Computed values

- HgMn$_3$S$_2$Te$_2$ (No. 160), lattice parameters set to HgZn$_3$S$_2$Te$_2$ values: DFT (PBEsol) (remark: without LO-TO splitting) top optical phonon 323 cm-1
- InGa2Al2Sb5 (I-4m2): DFT (r2SCAN) (remark: without LO-TO splitting) top optical phonon 335 cm-1
- K$_2$GaF$_5$ (No. 123): hybrid DFT (HSE06) (remark: without LO-TO splitting) top optical phonon 522 cm-1
- ordered ZnS$_{0.4}$Se$_{0.6}$ (No. 44): DFT (r2SCAN) (remark: without LO-TO splitting) top optical phonon 327 cm-1
- AlSCl (No. 160): r2SCAN+D3(BJ) (remark: without LO-TO splitting) top optical phonon 587 cm-1
- ScGa2Al2N5 (R3m), -1% biaxial strain in the (0001) plane: PET-OMat-S (machine-learned potential) (remark: without LO-TO splitting) top optical phonon 766 cm-1
- InPd (No. 194): rev-vdW-DF2 (remark: without LO-TO splitting) top optical phonon 184 cm-1
- HfMoS3Te (P3m1), at 2 GPa: r2SCAN+D3(BJ) (remark: without LO-TO splitting) top optical phonon 443 cm-1
- ordered Mg$_{0.25}$Zn$_{0.75}$Se (No. 25): PET-OMat-S (machine-learned potential) (remark: without LO-TO splitting) top optical phonon 293 cm-1
- Y$_6$Zn$_4$GaSn (No. 12): DFT (r2SCAN) (remark: without LO-TO splitting) top optical phonon 183 cm-1
- Ba$_2$As (No. 139): DFT (PBEsol) (remark: without LO-TO splitting) top optical phonon 140 cm-1
- Au$_2$AgGa (No. 139): DFT (r2SCAN) (remark: without LO-TO splitting) top optical phonon 153 cm-1
- CaBiSe$_3$ (No. 12): hybrid DFT (HSE06) (remark: without LO-TO splitting) top optical phonon 234 cm-1
- CaCu (Cmcm), on the lattice of CaAu: SevenNet-l3i5 (machine-learned potential) (remark: without LO-TO splitting) top optical phonon 146 cm-1
- MnOsAl (No. 129): DFT (r2SCAN) (remark: without LO-TO splitting) top optical phonon 392 cm-1
- Ni2In-type Co$_2$Ge: DFT (PBEsol) (remark: without LO-TO splitting) top optical phonon 324 cm-1